DFT results

DFT-r2SCAN predicts that Oᵢ-V_Si in 4H-silicon carbide (k-type Si site, M = 1 μB (q = -1), M = 0 μB (q = -2), metastable structure at q = -1) (remark: the same atoms are lower as another defect; such values missed their lab check) has an emission FWHM at 0 K for hole capture in charge state -2 of 0.37 eV. DD-r²SCAN predicts that Te_Si-S_Si in silicon-I (total magnetic moment 0 μB for q = +2 and 1 μB for q = +1) (remark: such values missed their lab check) has a photoluminescence linewidth at 0 K for recombination of a conduction-band electron with the defect in charge state +2 of 0.06 eV and an emission FWHM at 0 K for hole capture in charge state +1 of 0.07 eV.